DFT results

Calculations on LiI [Pm-3m] with DFT-PBEsol yield a mean electronic relative permittivity of 4.490, a long-wavelength refractive index (mean over directions) of 2.119 and a birefringence (extraordinary less ordinary index) of 0.000. In experiments on LiI (Fm-3m), the refractive index is 1.96 (298 K, Eu-activated). In experiments on LiI (phase not stated), the electronic permittivity is 3.8 (from n squared).
With DFT-PBEsol, we obtain for LaCu2 [P6/mmm] (+2.4% uniaxial strain along [0001], other dimensions held) a resistivity times mean free path, ρλ (in the basal plane) of 9.683 10⁻¹⁶ Ω m², a resistivity times mean free path, ρλ (along c) of 16.20 10⁻¹⁶ Ω m², an energy relative to the unstrained cell of 2.878 meV/atom and a uniaxial stress, positive in tension of 1.768 GPa.